Simulation summary

isolated neutral Be–Rb diatomic system, lowest electronic state found, unrestricted calculation by scalar-relativistic LDA (remark: unlike r2SCAN's) => number of excess majority-spin electrons at a distance of 1.6 Å 1, number of excess majority-spin electrons at a distance of 1.8 Å 1
isolated neutral Ga–Zr diatomic system, lowest electronic state found, unrestricted calculation by scalar-relativistic r2SCAN => number of excess majority-spin electrons at a distance of 2.2 Å 5, number of excess majority-spin electrons at a distance of 2.4 Å 5
isolated neutral H–Ti diatomic system, lowest electronic state found, unrestricted calculation by scalar-relativistic MP2 (remark: unlike r2SCAN's) => number of excess majority-spin electrons at a distance of 0.5 Å 1, number of excess majority-spin electrons at a distance of 0.6 Å 1, number of excess majority-spin electrons at a distance of 0.9 Å 1, number of excess majority-spin electrons at a distance of 1 Å 1, number of excess majority-spin electrons at a distance of 1.1 Å 1, number of excess majority-spin electrons at a distance of 1.2 Å 1
an isolated pair of neutral Ne and Pb atoms, lowest electronic state found, spin-unrestricted by scalar-relativistic r2SCAN => number of excess majority-spin electrons at a distance of 1.2 Å 2, number of excess majority-spin electrons at a distance of 1.3 Å 2, number of excess majority-spin electrons at a distance of 1.4 Å 2, number of excess majority-spin electrons at a distance of 1.5 Å 2, number of excess majority-spin electrons at a distance of 1.6 Å 2, number of excess majority-spin electrons at a distance of 1.8 Å 2
neutral Sb atom interacting with a second neutral Sb atom in vacuum, lowest electronic state found, unrestricted calculation by scalar-relativistic r2SCAN => number of excess majority-spin electrons at a distance of 0.35 Å 0.00, number of excess majority-spin electrons at a distance of 0.4 Å 0.00, number of excess majority-spin electrons at a distance of 0.45 Å 0.00, number of excess majority-spin electrons at a distance of 0.5 Å 0.00, number of excess majority-spin electrons at a distance of 0.6 Å 4, number of excess majority-spin electrons at a distance of 0.7 Å 4
isolated neutral Ag–Ta diatomic system, lowest electronic state found, unrestricted calculation by scalar-relativistic Hartree-Fock (remark: unlike r2SCAN's) => number of excess majority-spin electrons at a distance of 1.2 Å 6, number of excess majority-spin electrons at a distance of 1.3 Å 6
isolated neutral Ti–Ir diatomic system, lowest electronic state found, unrestricted calculation by scalar-relativistic LDA (remark: unlike r2SCAN's) => number of excess majority-spin electrons at a distance of 0.45 Å 1
an isolated pair of neutral Na and W atoms, lowest electronic state found, spin-unrestricted by scalar-relativistic r2SCAN => number of excess majority-spin electrons at a distance of 1.2 Å 3, number of excess majority-spin electrons at a distance of 1.3 Å 3, number of excess majority-spin electrons at a distance of 1.4 Å 3, number of excess majority-spin electrons at a distance of 1.5 Å 3, number of excess majority-spin electrons at a distance of 1.6 Å 5, number of excess majority-spin electrons at a distance of 1.8 Å 5
an isolated pair of neutral Ar and Cu atoms, lowest electronic state found, spin-unrestricted by scalar-relativistic r2SCAN => number of excess majority-spin electrons at a distance of 0.5 Å 1, number of excess majority-spin electrons at a distance of 0.6 Å 1, number of excess majority-spin electrons at a distance of 0.7 Å 1, number of excess majority-spin electrons at a distance of 0.8 Å 1, number of excess majority-spin electrons at a distance of 0.9 Å 1, number of excess majority-spin electrons at a distance of 1 Å 1
an isolated pair of neutral B and Ba atoms, lowest electronic state found, spin-unrestricted by scalar-relativistic r2SCAN => number of excess majority-spin electrons at a distance of 0.45 Å 1, number of excess majority-spin electrons at a distance of 0.5 Å 1, number of excess majority-spin electrons at a distance of 0.6 Å 1, number of excess majority-spin electrons at a distance of 0.7 Å 1, number of excess majority-spin electrons at a distance of 0.8 Å 1, number of excess majority-spin electrons at a distance of 0.9 Å 1
isolated neutral Re–Hg diatomic system, lowest electronic state found, unrestricted calculation by scalar-relativistic r2SCAN => number of excess majority-spin electrons at a distance of 1 Å 3, number of excess majority-spin electrons at a distance of 1.1 Å 3, number of excess majority-spin electrons at a distance of 1.2 Å 3, number of excess majority-spin electrons at a distance of 1.3 Å 3, number of excess majority-spin electrons at a distance of 1.4 Å 3, number of excess majority-spin electrons at a distance of 1.5 Å 3
isolated neutral Ni–Sn diatomic system, lowest electronic state found, unrestricted calculation by scalar-relativistic r2SCAN (remark: spin-contaminated, so the true ground state's may differ) => number of excess majority-spin electrons at a distance of 2.2 Å 0.00
isolated neutral Mg–Ar diatomic system, lowest electronic state found, unrestricted calculation by scalar-relativistic r2SCAN => number of excess majority-spin electrons at a distance of 0.5 Å 2, number of excess majority-spin electrons at a distance of 0.6 Å 2, number of excess majority-spin electrons at a distance of 0.7 Å 0.00, number of excess majority-spin electrons at a distance of 0.8 Å 0.00, number of excess majority-spin electrons at a distance of 0.9 Å 0.00, number of excess majority-spin electrons at a distance of 1 Å 0.00
isolated neutral Cl–Ca diatomic system, lowest electronic state found, unrestricted calculation by scalar-relativistic r2SCAN => number of excess majority-spin electrons at a distance of 1.4 Å 1, number of excess majority-spin electrons at a distance of 1.5 Å 1, number of excess majority-spin electrons at a distance of 1.6 Å 1, number of excess majority-spin electrons at a distance of 1.8 Å 1, number of excess majority-spin electrons at a distance of 2 Å 1
isolated neutral Si–Fe diatomic system, lowest electronic state found, unrestricted calculation by scalar-relativistic r2SCAN => number of excess majority-spin electrons at a distance of 0.5 Å 2, number of excess majority-spin electrons at a distance of 0.6 Å 2, number of excess majority-spin electrons at a distance of 0.7 Å 2, number of excess majority-spin electrons at a distance of 0.8 Å 2, number of excess majority-spin electrons at a distance of 0.9 Å 2, number of excess majority-spin electrons at a distance of 1 Å 0.00
isolated neutral Cd–Tl diatomic system, lowest electronic state found, unrestricted calculation by scalar-relativistic MP2 (remark: unlike r2SCAN's) => number of excess majority-spin electrons at a distance of 1.2 Å 3
isolated neutral Si–Bi diatomic system, lowest electronic state found, unrestricted calculation by scalar-relativistic LDA (remark: unlike r2SCAN's) => number of excess majority-spin electrons at a distance of 0.5 Å 1
isolated neutral S–Cs diatomic system, lowest electronic state found, unrestricted calculation by scalar-relativistic r2SCAN => number of excess majority-spin electrons at a distance of 0.35 Å 3, number of excess majority-spin electrons at a distance of 0.4 Å 1, number of excess majority-spin electrons at a distance of 0.45 Å 1, number of excess majority-spin electrons at a distance of 0.5 Å 3, number of excess majority-spin electrons at a distance of 0.6 Å 1, number of excess majority-spin electrons at a distance of 0.7 Å 3
isolated neutral Cl–Tc diatomic system, lowest electronic state found, unrestricted calculation by scalar-relativistic CCSD(T) (remark: unlike r2SCAN's) => number of excess majority-spin electrons at a distance of 1.3 Å 0.00, number of excess majority-spin electrons at a distance of 1.4 Å 0.00, number of excess majority-spin electrons at a distance of 1.5 Å 2
an isolated pair of neutral P and Sc atoms, lowest electronic state found, spin-unrestricted by scalar-relativistic PBE0 (remark: unlike r2SCAN's) => number of excess majority-spin electrons at a distance of 0.3 Å 4, number of excess majority-spin electrons at a distance of 1.2 Å 0.00, number of excess majority-spin electrons at a distance of 1.3 Å 0.00, number of excess majority-spin electrons at a distance of 1.6 Å 2
isolated neutral Na–Nb diatomic system, lowest electronic state found, unrestricted calculation by scalar-relativistic Hartree-Fock (remark: unlike r2SCAN's) => number of excess majority-spin electrons at a distance of 2 Å 4, number of excess majority-spin electrons at a distance of 2.2 Å 4, number of excess majority-spin electrons at a distance of 2.4 Å 4
isolated neutral Ni–Os diatomic system, lowest electronic state found, unrestricted calculation by scalar-relativistic r2SCAN => number of excess majority-spin electrons at a distance of 0.35 Å 0.00, number of excess majority-spin electrons at a distance of 0.4 Å 0.00, number of excess majority-spin electrons at a distance of 0.45 Å 0.00, number of excess majority-spin electrons at a distance of 0.5 Å 2, number of excess majority-spin electrons at a distance of 0.7 Å 2, number of excess majority-spin electrons at a distance of 0.8 Å 2
an isolated pair of neutral Li and Br atoms, lowest electronic state found, spin-unrestricted by scalar-relativistic LDA (remark: unlike r2SCAN's) => number of excess majority-spin electrons at a distance of 0.1 Å 0.00
isolated neutral Pd–Ir diatomic system, lowest electronic state found, unrestricted calculation by scalar-relativistic r2SCAN => number of excess majority-spin electrons at a distance of 0.9 Å 3, number of excess majority-spin electrons at a distance of 1 Å 3, number of excess majority-spin electrons at a distance of 1.1 Å 3, number of excess majority-spin electrons at a distance of 1.2 Å 3, number of excess majority-spin electrons at a distance of 1.3 Å 3, number of excess majority-spin electrons at a distance of 1.4 Å 3